{"compound": "ScIn2AlN4", "space_group": "P-42m", "method": "MACE-MPA-0+D3(BJ) (machine-learned potential)", "B0 [GPa]": 134}
{"compound": "ZrTaNb2N4", "space_group": "P4/mmm", "method": "SevenNet-0 (machine-learned potential)", "B0 [GPa]": 272}
{"compound": "face-centered cubic Pt", "method": "GGA-PBE", "B0 [GPa]": 250, "experimental value": "bulk modulus 275.3 GPa"}
{"compound": "SrFeCO₂", "space_group": "P4/mmm", "method": "SevenNet-l3i5 (machine-learned potential)", "B0 [GPa]": 151}
{"compound": "InGa₄AlP₆", "space_group": "P3m1", "method": "MACE-MPA-0 (machine-learned potential)", "B0 [GPa]": 79}
{"compound": "AlNbTe2", "space_group": "P-3m1", "method": "MACE-MPA-0 (machine-learned potential)", "B0 [GPa]": 31}
{"compound": "zincblende InN", "method": "PBEsol+D3", "B0 [GPa]": 141, "experimental value": "InN (wurtzite, P63mc): bulk modulus 125 GPa (X-ray diffraction)"}
{"compound": "SnGe₃Si₂N₈", "space_group": "Pm", "method": "SevenNet-0 (machine-learned potential)", "B0 [GPa]": 165}
{"compound": "ZnSiO₃", "space_group": "C2/m", "method": "GGA-PBE", "B0 [GPa]": 165, "experimental value": "ZnSiO3 (ilmenite): bulk modulus 216 GPa (K' assumed 4, static compression XRD)"}
{"compound": "Pb2AlTaO6", "space_group": "Fm-3m", "method": "GGA-PBE", "B0 [GPa]": 172}
{"compound": "Ge2SnTiO6", "space_group": "P4/mmm", "method": "GGA-PBE", "B0 [GPa]": 168}
{"compound": "HMnSe₂", "space_group": "Cmcm", "method": "PET-OMat-S (machine-learned potential)", "B0 [GPa]": 40}